PBE gives cubic Laves phase SmRu2 (remark: 4f moments left out) a net magnetization of 0.00 μ_B/atom.

PBE gives CaYAu2 (Fm-3m) a net magnetization of 0.00 μ_B/atom.

PBEsol predicts that CaH(BH4) (No. 12) has a net magnetization of 0.00 μ_B/atom.

r²SCAN+rVV10 predicts that RbKAuAs (No. 11) has a net magnetization of 0.00 μ_B/atom.

HSE06 predicts that LuAcO3 (No. 167) has a net magnetization of 0.00 μ_B/atom.

r²SCAN+rVV10 predicts that Cs3Ag3Sb2 (No. 166) has a net magnetization of 0.00 μ_B/atom.

r²SCAN gives ThMn4Sn2 (No. 136) a net magnetization of 0.00 μ_B/atom.

r²SCAN+D4 gives SbBr2F (No. 8) a net magnetization of 0.00 μ_B/atom.

r²SCAN predicts that EuGd2TlN (P4/mmm) has a net magnetization of 0.00 μ_B/atom.

r²SCAN predicts that Cr2MnSb3 (No. 193) has a net magnetization of 1.68 μ_B/atom.

r²SCAN gives BaMgS2 (No. 19) a net magnetization of 0.00 μ_B/atom.

r²SCAN+U gives Ca2VTcO6 (No. 14) a net magnetization of 0.00 μ_B/atom.

r²SCAN+rVV10 gives RbNbO2 (P63/mmc) a net magnetization of 0.00 μ_B/atom.

r²SCAN+D3 gives CuI (P4/nmm) a net magnetization of 0.00 μ_B/atom.

r²SCAN+rVV10 predicts that Li2HfI6 (No. 5) has a net magnetization of 0.00 μ_B/atom.

r²SCAN+rVV10 gives URuSb (No. 189) a net magnetization of 0.74 μ_B/atom.

r²SCAN predicts that Na3Mn2S4 (No. 5) has a net magnetization of 0.00 μ_B/atom.

r²SCAN+rVV10 predicts that CaCu3O4 (Cmmm) has a net magnetization of 0.00 μ_B/atom.

r²SCAN predicts that KICl2 (Amm2) has a net magnetization of 0.00 μ_B/atom.

r²SCAN gives Sc2NH3 (No. 164) a net magnetization of 0.00 μ_B/atom.

r²SCAN predicts that Fe7Co4Si5 (No. 215) has a net magnetization of 1.00 μ_B/atom.

r²SCAN gives Na2CdSnS4 (I-4) a net magnetization of 0.00 μ_B/atom.

PBE gives TiNbRu2 (R-3m) a net magnetization of 0.00 μ_B/atom.

r²SCAN gives KO3 (No. 44) (remark: the magnetic order is undecided) a net magnetization of 0.00 μ_B/atom.

HSE06+D3 predicts that FeOCl-type TiNBr has a net magnetization of 0.00 μ_B/atom.

PBE gives WMnB (No. 62) a net magnetization of 0.50 μ_B/atom.

r²SCAN+rVV10 predicts that K2CrBr4 (No. 64) (remark: the magnetic order is undecided) has a net magnetization of 0.57 μ_B/atom.

PBE gives Co2Hf2Ta2O11 (P-1) a net magnetization of 0.00 μ_B/atom.

PBE predicts that BeP2N4 (No. 122) has a net magnetization of 0.00 μ_B/atom.

PBE gives BaSn2 (No. 164) a net magnetization of 0.00 μ_B/atom.

PBE gives LiLaH3 (Pm-3m) a net magnetization of 0.00 μ_B/atom.

rev-vdW-DF2 gives KAuO2 (No. 47) a net magnetization of 0.00 μ_B/atom.